We ran r²SCAN+rVV10 on Na$_{2}$Pd$_{2}$In (space group Immm) and found that its crystal density is 5.82 g/cc, its formation energy ΔE$_{cp}$ relative to the most competing phases is 107 meV per atom, its cohesive energy E$_{c}$ is 3.00 eV/atom and its DOS at E$_{F}$ is 0.30 per eV per atom.

We ran r²SCAN on Ti$_{4}$Pt$_{2}$B$_{9}$ (space group P3m1) (nonmagnetic calculation) and found that its crystal density is 7.95 g/cc, its cohesive energy E$_{c}$ is 6.59 eV/atom and its DOS at E$_{F}$ is 0.117 per eV per atom.